Calculated properties

bare tungsten(110), Mo(CO)6 adsorbed on a full inhibitor layer of butyl(dimethylamino)dimethylsilane (bound by SiMe2(nBu)(NMe2) → SiC8H20N* + ½ H2; 2.0 per nm²), less one molecule per cell,, 1.48 nm² surface unit cell; r²SCAN+rVV10 (remark: its electronic state is in doubt); minimum O(molecule)–W(surface) distance 3.64 Å; elevation of the precursor's Mo above the highest non-hydrogen atom of the undisturbed layer 1.4 Å; Bader net charge of the adsorbate -0.05 e